[PBEsol] SnSi7C8 in R3m, #160, +2.4% shear, axes [0001] and [1-100]: average distance from each atom to its closest neighbor = 1.893 Å, shortest C nearest-neighbour distance = 1.841 Å, d_max from C to its first coordination shell = 2.048 Å
[PBEsol] CdGe4S5 in I4/mmm, #139: formation energy per atom = -0.32 eV atom⁻¹